Calculated properties

Within HSE06, a 2D sheet of ZrTiS6 (strained +1.5% along both in-plane axes) is found to have a calculated bandgap energy of 1.58 eV.
Within PBE, AlB2N3 (#44) (shear strain of +0.75% between the [010] and [001] directions) is found to have a ⟨dNN⟩ of 1.621 Å, a shortest B–neighbor distance in the first coordination shell of 1.573 Å and a maximum first-shell B–neighbour separation r_max of 1.644 Å.
Within r²SCAN, HgZn5Te6 (#8) is found to have a directional harmonic mean hole mass ⟨1/mh*⟩⁻¹ of 0.198 m_0.
Within PBE, monoclinic HfO2 (+2.4% axial strain along [010] at fixed cross-section) is found to have a me* of 1.32 m_0.
Within r²SCAN, Ni2CoPd (P4/mmm) is found to have a density of states N(E) averaged over approximately EF ± 0.2 eV of 0.927 states/eV per atom, an average electron speed at the Fermi level of 3.583 10⁵ m/s, a spin polarisation near the Fermi level of -63.01 % and a largest local magnetic moment (spin contribution) of 2.169 μ_B.
A sheet of WS2 (+0.75% biaxial strain in its plane) was studied in GFN1-xTB (tight binding), where its strain-induced change in total energy equals 1.432 meV atom⁻¹ and its mean in-plane 2D stress (positive = tensile) equals 1.020 N/m.
Nb8C5N (#65) was studied in r²SCAN, where its calculated bandgap energy equals 0.00 eV.
Within LDA, CdSnTe2 (#99) is found to have a ΔEf of -0.01 eV atom⁻¹.
BeSe (Fm-3m) was studied in GFN1-xTB (tight binding), where its average volume per atom equals 15.0 Å³ per atom.
Within vdW-DF-C09, HfV2O6 (#21) is found to have a total magnetic moment per atom of 0.22 μB/atom.
Within PBE+U, K2CuMn3F12 (#166) is found to have a total magnetic moment per atom of 0.67 μB/atom.
Within PBEsol, ZrTaGe2 (Pmm2) (-2.4% uniaxial strain along [010]) is found to have a cell length a of 3.083 Å, a unit-cell parameter b of 4.215 Å, a c lattice constant of 5.413 Å, a density of 9.854 g/cm3, a ⟨dNN⟩ of 2.744 Å and a shortest Ta–neighbor distance in the first coordination shell of 2.717 Å.